DFT results

r²SCAN+rVV10 gives NiPtTe10 (#12) (remark: doubtful: it includes the strain energy of another functional's geometry) an energy of mixing ΔE_mix (reference states: PtTe5 and NiTe5, both in space group P2/m) of 2.677 meV per atom.